Crystal & Case & Functional & Remark & Result \\
\hline
single Cu-for-Si substitution 5.0 Å under the mixed Ni–Si termination of NiSi(010) & c > a > b cell setting & rev-vdW-DF2 & this method missed its lab check on pure metals & substitution energy E_sub (Cu on the Si site, elemental solid reference states) 1.25 eV \\
single silicon solute atom on a substitutional site 2.3 Å below the (111) surface of palladium & - & RPBE on rescaled rev-vdW-DF2 geometries & the same calculation in rev-vdW-DF2 missed its lab check on pure metals & substitution energy E_sub (Si on the Pd site, elemental solid reference states) -1.90 eV; ΔE_seg (this site minus the equivalent site at 4.5 Å depth) -0.07 eV \\
single Ti_Mo defect on a site 0.7 Å under the stepped (321) surface of Mo & - & r2SCAN+rVV10 on rescaled rev-vdW-DF2 geometries & the same calculation in rev-vdW-DF2 missed its lab check on pure metals & substitution energy E_sub (Ti on the Mo site, elemental solid reference states) -1.00 eV; ΔE_seg (this site minus the equivalent site at 4.0 Å depth) -0.13 eV \\
W_Si in NbSi2(10-12) (Si termination, depth 1.9 Å) & - & BEEF-vdW on rescaled rev-vdW-DF2 geometries & the same calculation in rev-vdW-DF2 missed its lab check on pure metals & substitution energy E_sub (W on the Si site, elemental solid reference states) 2.09 eV; ΔE_seg (this site minus the equivalent site at 4.1 Å depth) -0.32 eV \\
Ni_Si in NiSi2(111) (Si termination, depth 1.4 Å) & - & RPBE on rescaled rev-vdW-DF2 geometries & the same calculation in rev-vdW-DF2 missed its lab check on pure metals & substitutional incorporation energy of Ni from its ferromagnetic elemental solid, with the displaced Si placed in solid Si -0.08 eV; ΔE_seg (this site minus the equivalent site at 4.6 Å depth) 0.33 eV \\
Si-terminated CoSi2(111) with one Co atom 0.7 Å below the surface replaced by S & off-site relaxation of S & r2SCAN+rVV10 on rescaled rev-vdW-DF2 geometries & the same calculation in rev-vdW-DF2 missed its lab check on pure metals; the thin clean slab is slightly more stable with its upper planes slid & E_f(S_Co) referenced to H2S(g) − H2(g) and to FM bulk Co 0.40 eV; ΔE_seg (this site minus the equivalent site at 3.8 Å depth) -1.48 eV \\
W at an Ru site in a-Ru50Zr50 & arithmetic mean over sites & r2SCAN & not checked against measurements; a learned potential made the glass & site-substitution energy against elemental bulk W and Ru 1.46 eV \\
Mn in place of one Ir atom 4.4 Å below the Ir(111) surface & - & RPBE on rescaled rev-vdW-DF2 geometries & the same calculation in rev-vdW-DF2 missed its lab check on pure metals & substitutional defect formation energy E_f (μ_Mn from the isolated atom, μ_Ir from the elemental solid) -3.92 eV \\
S in place of one Al atom 2.2 Å below the Al/Ir-terminated IrAl(110) surface & - & BEEF-vdW on rescaled rev-vdW-DF2 geometries & the same calculation in rev-vdW-DF2 missed its lab check on pure metals & S_Al defect formation energy with chemical potentials from gas-phase H2S minus H2 for S and the elemental solid for Al 3.61 eV; ΔE_seg (this site minus the equivalent site at 4.4 Å depth) -0.77 eV \\
N_Mo in MoSi2(110) (tetragonal, Mo/Si termination, site depth 0.1 Å) & off-site relaxation of N & r2SCAN+rVV10 on rescaled rev-vdW-DF2 geometries & the same calculation in rev-vdW-DF2 missed its lab check on pure metals; metastable, as the impurity lies over 1 eV lower away from the site & substitution energy of N for Mo (N referenced to gas-phase NH3 minus 3/2 H2, Mo to solid Mo) 2.44 eV; ΔE_seg (this site minus the equivalent site at 4.6 Å depth) -3.01 eV \\
single germanium solute atom on a substitutional site 2.1 Å below the (0001) surface of ruthenium & - & rev-vdW-DF2 & this method missed its lab check on pure metals & substitution energy E_sub (Ge on the Ru site, elemental solid reference states) 0.19 eV; ΔE_seg (this site minus the equivalent site at 4.2 Å depth) -0.12 eV \\
In_Al in Al3Ta(110) (Al termination, depth 1.1 Å) & - & rev-vdW-DF2 & this method missed its lab check on pure metals & substitution energy of In for Al (In referenced to gas-phase InH3 minus 3/2 H2, Al to solid Al) -1.31 eV; ΔE_seg (this site minus the equivalent site at 4.0 Å depth) -0.45 eV \\
Si-terminated MnP-type RhSi(011) with As substituted for one Rh atom 3.3 Å below the surface & c > a > b cell setting & r2SCAN+rVV10 on rescaled rev-vdW-DF2 geometries & the same calculation in rev-vdW-DF2 missed its lab check on pure metals; a whole plane shifted sideways, so it may depend on the slab's size & substitution energy of As for Rh (As referenced to gas-phase AsH3 minus 3/2 H2, Rh to solid Rh) 2.70 eV \\
substitutional Ti atom in the top layer of Rh(111) & - & BEEF-vdW on rescaled rev-vdW-DF2 geometries & the same calculation in rev-vdW-DF2 missed its lab check on pure metals & substitution energy E_sub (Ti on the Rh site, elemental solid reference states) -2.13 eV; ΔE_seg (this site minus the equivalent site at 4.3 Å depth) 0.22 eV \\
Si-terminated ZrSi2(021) with one Zr atom 4.3 Å below the surface replaced by O & axes c < a < b, O relaxes off the site & r2SCAN+rVV10 on rescaled rev-vdW-DF2 geometries & the same calculation in rev-vdW-DF2 missed its lab check on pure metals & O_Zr defect formation energy with chemical potentials from gas-phase H2O minus H2 for O and the elemental solid for Zr 4.21 eV; ΔE_seg (this site minus the equivalent site at 4.6 Å depth) -0.22 eV \\
Si-terminated C54 TiSi2(111) slab with Nb substituted at one Si site 4.4 Å below the surface & crystal axes a, b, c in order of increasing length & r2SCAN+rVV10 on rescaled rev-vdW-DF2 geometries & the same calculation in rev-vdW-DF2 missed its lab check on pure metals; the clean surface is partly reconstructed & substitution energy E_sub (Nb on the Si site, elemental solid reference states) 1.45 eV \\
Si-terminated Mo3Si(110) with one Mo atom 1.5 Å below the surface replaced by Pt & off-site relaxation of Pt & BEEF-vdW on rescaled rev-vdW-DF2 geometries & the same calculation in rev-vdW-DF2 missed its lab check on pure metals & substitution energy E_sub (Pt on the Mo site, elemental solid reference states) 0.24 eV; ΔE_seg (this site minus the equivalent site at 4.1 Å depth) -0.89 eV \\
Ni in place of one Si atom in the top plane of the Si-terminated TaSi2(10-12) surface & Ni relaxes off the site & r2SCAN+rVV10 on rescaled rev-vdW-DF2 geometries & the same calculation in rev-vdW-DF2 missed its lab check on pure metals & substitutional incorporation energy of Ni from its ferromagnetic elemental solid, with the displaced Si placed in solid Si 1.33 eV; ΔE_seg (this site minus the equivalent site at 4.2 Å depth) 0.17 eV \\
CoSi(100) slab with one Mo atom substituted at the Co site 3.0 Å below its Co/Si-terminated surface & - & RPBE on rescaled rev-vdW-DF2 geometries & the same calculation in rev-vdW-DF2 missed its lab check on pure metals; the clean slab may be magnetic & substitution energy of Mo for Co relative to solid Mo and ferromagnetic bulk Co 1.55 eV \\
I in place of one Cu atom 3.7 Å below the Cu(110) surface & - & RPBE on rescaled rev-vdW-DF2 geometries & the same calculation in rev-vdW-DF2 missed its lab check on pure metals & E_sub (I from HI(g) − ½H2(g), Cu to Cu(s)) 2.81 eV \\
Al-terminated Al3Ti(110) with one Ti atom 1.3 Å below the surface replaced by W & - & rev-vdW-DF2 & this method missed its lab check on pure metals & substitution energy E_sub (W on the Ti site, elemental solid reference states) 0.63 eV; ΔE_seg (this site minus the equivalent site at 4.0 Å depth) -0.06 eV \\
B in place of one Ti atom 2.2 Å below the TiN(100) surface & off-site relaxation of B & r2SCAN+rVV10 on rescaled rev-vdW-DF2 geometries & the same calculation in rev-vdW-DF2 missed its lab check on pure metals; run without spin, though it may be magnetic & substitution energy of B for Ti (B referenced to gas-phase BH3 minus 3/2 H2, Ti to solid Ti) 3.43 eV \\
P in place of one Nb atom 4.6 Å below the Nb(110) surface & - & rev-vdW-DF2 & this method missed its lab check on pure metals & substitution energy of P for Nb (P referenced to gas-phase PH3 minus 3/2 H2, Nb to solid Nb) -1.53 eV \\
Sb in place of one Co atom 2.1 Å below the Al/Co-terminated CoAl(110) surface & - & BEEF-vdW on rescaled rev-vdW-DF2 geometries & the same calculation in rev-vdW-DF2 missed its lab check on pure metals; metastable, as a structure with a displaced host atom lies over 1 eV lower & Sb-for-Co substitutional energy with μ(Sb) = E(SbH3, gas) − (3/2)E(H2, gas) and μ(Co) = E(FM bulk Co) per atom 1.83 eV; ΔE_seg (this site minus the equivalent site at 4.1 Å depth) -1.34 eV \\
I_Al in RuAl(100) (Al termination, depth 2.8 Å) & - & r2SCAN+rVV10 on rescaled rev-vdW-DF2 geometries & the same calculation in rev-vdW-DF2 missed its lab check on pure metals & E_sub (I from HI(g) − ½H2(g), Al to Al(s)) 3.79 eV; ΔE_seg (this site minus the equivalent site at 5.8 Å depth) 0.55 eV \\
P in place of one Ni atom 4.2 Å below the Al/Ni-terminated NiAl(110) surface & - & BEEF-vdW on rescaled rev-vdW-DF2 geometries & the same calculation in rev-vdW-DF2 missed its lab check on pure metals & P-for-Ni substitutional energy with μ(P) = E(PH3, gas) − (3/2)E(H2, gas) and μ(Ni) = E(FM bulk Ni) per atom 2.07 eV \\